When one Al atom on free-standing pristine monolayer 1H-WSe2, at 2% biaxial tension is calculated with rev-vdW-DF2 on r2SCAN+rVV10 geometries (remark: not checked against measurements; the saddle is unconfirmed), the barrier to pass through the sheet from where it lands is 1.87 eV.